Computed values

Compound  Method  Remark  Adatom–Ru bond length (shortest) at the lowest-barrier diffusion transition state [Å]  zTS − z_top(clean) for the lowest-barrier hop [Å]  Bader charge at the transition state of the lowest-barrier hop [e]  Unsigned Hirshfeld spin moment of the adatom in the transition state for the easiest hop [μ_B]
Mo monomer on Ru(0001) with a quarter of the first-layer atoms replaced by Ga  PBEsol  the added element's arrangement is assumed  2.18  1.43  0.40  0.00